[DFT (r2SCAN)] Ni6NdCa in R3m, rhombohedral: formation energy = -0.21 eV atom⁻¹
[DFT (r2SCAN)] CuNiMn2 in I4/mmm, tetragonal: formation energy = -0.14 eV atom⁻¹
[r2SCAN+rVV10] Ti2SeS2 in P-1, triclinic: formation energy = -1.58 eV atom⁻¹
[DFT (r2SCAN)] Y6FeNi in P21/m: formation energy = -0.04 eV atom⁻¹
[DFT (r2SCAN)] GaSnO3 in R-3: formation energy = -1.61 eV atom⁻¹
[DFT (r2SCAN)] Sc3B in Pmmm, orthorhombic: formation energy = -0.25 eV atom⁻¹
[DFT (r2SCAN)] ZnCoZr3 in Cmcm, orthorhombic: formation energy = -0.21 eV atom⁻¹
[r2SCAN+rVV10] Mg2Sc2Te5 in C2/m: formation energy = -1.23 eV atom⁻¹